rhombohedral Ru2RhNiAl4 in R-3m; WC; average DOS within approximately ±0.4 eV of the Fermi level: 0.220 states/eV per atom
rhombohedral Pt3CuAl4 in R3; PBE; average DOS within approximately ±0.4 eV of the Fermi level: 0.214 states/eV per atom
LaTe3, Br_Te (4-fold site) in a sheet, on 1 of 24 sublattice sites; PBEsol; average DOS within approximately ±0.4 eV of the Fermi level: 0.664 states/eV per atom
hexagonal Ta3NbC4 in P-6m2, Cl_C (next to 5 Ta), on 1 of 16 sublattice sites; PBE; average DOS within approximately ±0.4 eV of the Fermi level: 0.387 states/eV per atom
Ta2TiVO8 in Cm; PBEsol; average DOS within approximately ±0.4 eV of the Fermi level: 0.343 states/eV per atom; spin polarisation near the Fermi level: 56.62 %; largest atomic spin magnetic moment: 1.927 μ_B
C15 ZrNi2, neutral Ni_Zr, simulation box of 24 atoms; LAK; average DOS within approximately ±0.4 eV of the Fermi level: 0.789 states/eV per atom
NaTl-type LiZn in Fd-3m; LDA; average DOS within approximately ±0.4 eV of the Fermi level: 0.312 states/eV per atom
rhombohedral Pt4Bi3Sb5 in R3; SCAN; average DOS within approximately ±0.4 eV of the Fermi level: 0.206 states/eV per atom
tetragonal Ag3Al4 in I4/mmm, Au_Ag (next to 12 Ag), Au doping level: 16.7%; r²SCAN (remark: doubtful); average DOS within approximately ±0.4 eV of the Fermi level: 0.285 states/eV per atom
orthorhombic ScB2 in Cmmm; LDA; average DOS within approximately ±0.4 eV of the Fermi level: 0.304 states/eV per atom
Pt3Ni5Si8 in Pm, Mn substituting for Ni (site 5 of 5), 1 in 10; LDA; average DOS within approximately ±0.4 eV of the Fermi level: 0.313 states/eV per atom
trigonal Ga3PAsSb in P3m1, Zn_Ga (next to 1 As and 3 Sb), on 1 of 12 sublattice sites; LDA; average DOS within approximately ±0.4 eV of the Fermi level: 0.088 states/eV per atom
Au in Im-3m, Cu substituting for Au, 1 in 32; PBEsol; average DOS within approximately ±0.4 eV of the Fermi level: 0.278 states/eV per atom
cubic Zr4C3N in Pm-3m; PBE; average DOS within approximately ±0.4 eV of the Fermi level: 0.212 states/eV per atom
Ga2AsBi in R3m, Sb substituting for As, 1 in 13; LDA; average DOS within approximately ±0.4 eV of the Fermi level: 0.122 states/eV per atom
monoclinic FeTeS in P2_1/c; PBE (remark: doubtful); average DOS within approximately ±0.4 eV of the Fermi level: 0.536 states/eV per atom
rhombohedral ScInZr2N4 in R3m, neutral V_Zr (site 2 of 2), simulation box of 32 atoms; PBEsol; average DOS within approximately ±0.4 eV of the Fermi level: 0.129 states/eV per atom
monoclinic Hf2Ti3MoN6 in Cm; PBEsol; average DOS within approximately ±0.4 eV of the Fermi level: 0.409 states/eV per atom
orthorhombic Ge3Sn in Pmn2_1; PBEsol; average DOS within approximately ±0.4 eV of the Fermi level: 0.090 states/eV per atom
monoclinic NiPt3Si4 in Pm; revTPSS; average DOS within approximately ±0.4 eV of the Fermi level: 0.277 states/eV per atom
orthorhombic ZrSc3B2C4 in Amm2; r²SCAN; average DOS within approximately ±0.4 eV of the Fermi level: 0.290 states/eV per atom; mixing energy relative to Sc2BC2 and Zr2BC2 in the I4/mmm structure: -12.82 meV per atom
monoclinic Hf3ZrN4 in Cm; r²SCAN; average DOS within approximately ±0.4 eV of the Fermi level: 0.240 states/eV per atom
monoclinic TiTaSi4 in C2, Al_Si (site 1 of 4), on 1 of 20 sublattice sites; PW91; average DOS within approximately ±0.4 eV of the Fermi level: 0.365 states/eV per atom
trigonal PtAu2Cu9 in P-3m1; PBEsol; average DOS within approximately ±0.4 eV of the Fermi level: 0.266 states/eV per atom
pyrite-type PtSb2 in Pa-3, Au substituting for Pt, 1 in 8; r²SCAN; average DOS within approximately ±0.4 eV of the Fermi level: 0.216 states/eV per atom
trigonal TaMoS3Se in P3m1, Sb_S (site 1 of 3), on 1 of 12 sublattice sites; r²SCAN+rVV10; average DOS within approximately ±0.4 eV of the Fermi level: 0.313 states/eV per atom
ω-Zr; LDA; average DOS within approximately ±0.4 eV of the Fermi level: 1.029 states/eV per atom
monoclinic PdTa2S3Se3 in Cm, neutral V_Ta (next to 3 S and 4 Se), simulation box of 27 atoms; PBE+D3(BJ); average DOS within approximately ±0.4 eV of the Fermi level: 0.258 states/eV per atom
tetragonal BaSrSi4 in I-4m2; PBE; average DOS within approximately ±0.4 eV of the Fermi level: 0.306 states/eV per atom
orthorhombic Hf3Zr4Sn in Pmm2; WC; average DOS within approximately ±0.4 eV of the Fermi level: 1.046 states/eV per atom
TiTaC2 in R-3m, P substituting for C, 1 in 14; PBE; average DOS within approximately ±0.4 eV of the Fermi level: 0.310 states/eV per atom
tetragonal BaPtSi3 in I4mm, La_Ba, on 1 of 5 sublattice sites; r²SCAN; average DOS within approximately ±0.4 eV of the Fermi level: 0.305 states/eV per atom